Calculated properties

Crystal; Symmetry; System; Functional; Remark; DOS within ~0.4 eV of EF [states/eV per atom]
rhombohedral Mo₆TlSe₈; R3̄, No. 148; -; SCAN; -; 0.452
hexagonal Ta₂NbN₃; P6̄2m, No. 189; -; r2SCAN; -; 0.064
cubic CuRh₂Se₄; Fd3̄m, No. 227; (110)-plane biaxial strain: -0.5%; PBEsol; doubtful: the average over energy may be far from the value at the Fermi level itself, and can even change the other way; 0.436
orthorhombic Ba₃Mg₂Hf₃Sb₁₀; Amm2, No. 38; -; MS2; -; 0.540